First-principles data

1. ZB GaAs, Au_Ga center, charge 0, spin 1, about C3v symmetry, nucleus: As with 3 Ga at 2.42 to 2.43 Å and 1 Au at 2.47 Å, 2.47 Å from the atom with the most spin: PBEsol on HSE06 geometries (remark: the ground state is unsure; sensitive to the k-mesh; rough, as it's sensitive to the k-mesh) eQV_zz/h at the ⁷⁵As nucleus -46.4 MHz